gaseous Mo(NH2O)(acac)2(OH), acac: acetylacetonate
functional: r2SCAN-D4//ωB97X-D3(BJ)
remark: the singlet is spin-contaminated, so the true gap may be twice this
E(singlet) − E(triplet): 14.3 kJ mol⁻¹

gaseous IrHCl3I
functional: PBE0-D3(BJ)//ωB97X-D3(BJ)
remark: the singlet is spin-contaminated, so the true gap may be twice this; strong spin-orbit coupling is left out
E(singlet) − E(triplet): 5.2 kJ mol⁻¹